DFT results

| Compound | Space group | System | Functional | Result | measured |
|---|---|---|---|---|---|
| Al9Fe3Eu | No. 12 | - | PBE+U | unit cell dimension a 5.058 angstrom; unit cell dimension b 12.71 angstrom; unit-cell edge length c 6.702 angstrom; interaxial angle β in the conventional cell 111.1 deg | - |
| ZnHgTe2 | No. 156 | - | SevenNet-0 (machine-learned potential) | cell volume per atom 33.0 Å³ per atom | - |
| wurtzite AlN | No. 186 | +0.8% [0001] uniaxial strain | HSE06 | calculated band gap Eg 5.36 eV | unstrained AlN (2H, P63mc): band gap 6.2 eV (direct) |
| Co2FeCrN4 | No. 8 | (001) plane strained biaxially by -1.5% | r²SCAN | cell volume per atom 9.5 Å³ per atom | - |